With DFT (PBEsol), we obtain for ClLiO2 in Cmcm an E_f of -0.8 eV per atom.